DFT results

Within DFT-r2SCAN, Ho2Pt2O7 (space group Fd-3m) (remark: 4f moments left out) is found to have a net magnetic moment μ of 0.00 Bohr magnetons per atom.
Within DFT-r2SCAN, MgFe2 (space group Fd-3m) is found to have a net magnetic moment μ of 1.67 Bohr magnetons per atom.
orthorhombic Ca2Ge was studied in r2SCAN+rVV10, where its net magnetic moment μ equals 0.00 Bohr magnetons per atom.
wolframite-type MgMoO4 was studied in DFT-r2SCAN, where its net magnetic moment μ equals 0.00 Bohr magnetons per atom.